Calculated properties

crystal	space group	method	remark	result
La2SnS5	Pbam	r2SCAN+rVV10 with independent particles and HSE06's gap, where absorption reaches 1 per μm	by direct transitions alone, 0.18 eV above the indirect gap	E(α = 1 μm⁻¹) 0.76 eV
PrFeOS₂	#57	r²SCAN	4f moments left out	largest local moment 3.44 μB; saturation magnetization 0.00 T; energy of the lowest non-ferromagnetic order relative to the ferromagnetic state -213 meV per magnetic atom